DFT results

According to HSE06 on r2SCAN geometries, an O atom (bonded to 2 Ga and 1 Zn; 2.84 Å from the defect) at interstitial H (charge -1; as H on metal; nearest metals Ga at 1.7 Å, Ga at 2.0 Å, Zn at 2.9 Å, Ga at 2.9 Å and Ga at 3.4 Å) in low-density a-InGaZnO4 model with ρ = 5.53 g·cm⁻³ (remark: such values missed their lab check; a learned potential made the glass; usually not the lowest form at this charge; includes a lasting rearrangement of the glass) has a ¹⁷O quadrupole coupling C_Q (eQV_zz/h) of 6.01 MHz.